Task: estimate the HSE06 result for an interfacial O vacancy in the SiO₂/Si(001) model 3 (layer: amorphous SiO₂, distance from interface 1: 5.6 Å, bonded atoms: 2 Si) (remark: one site in one model; a metastable level; not converged with the cell's size; this method missed its lab check).
Answer: (+2/+1) charge transition level above the Si VBM 0.08 eV, separation of the Si conduction-band bottom from the +2/+1 charge-state transition level, E_CBM − ε 1.05 eV, (+2/+1) charge transition level above the a-SiO₂ VBM 3.85 eV and thermodynamic transition level (+2/+1), energy below the conduction band minimum of amorphous SiO₂ 3.62 eV

Q: What does r²SCAN give for interstitial H near the interface of HfO2/SiO2 on Si(001) (0.2 Å into the Si from interface 1, the upper (001) face of Si against SiO2, bonded to 2 Si at charge +1, bonded to 1 Si at charge -1) (remark: one site in one model; the same calculation in HSE06 missed its lab check)?
A: The (+1/0) charge transition level above the Si VBM is 0.44 eV and the (0/-1) charge transition level above the Si VBM is 0.68 eV.

Q: What does TASK give for V_N defect in the interface region of Si₄O₅N₂ on Si(001) (layer: amorphous Si₄O₅N₂, distance from interface 2: 3.7 Å, bonded atoms: 3 Si) (remark: one site in one model; a metastable level in HSE06; the same calculation in HSE06 missed its lab check)?
A: The (0/-1) charge transition level above the Si VBM is 0.78 eV.

Task: estimate the HISS result for near-interface H interstitial in Si₃N₄/Si(001) (0.5 Å into Si from interface 1, 1 N bond(s) at q = +1, 1 Si bond(s) at q = -1) (remark: one site in one model; a metastable level in HSE06; the H stays a proton, with its electrons on the stack's own atoms; its depth differs with its charge; the same calculation in HSE06 missed its lab check).
Answer: (+1/0) charge transition level above the Si VBM 1.32 eV and (0/-1) charge transition level above the Si VBM 0.94 eV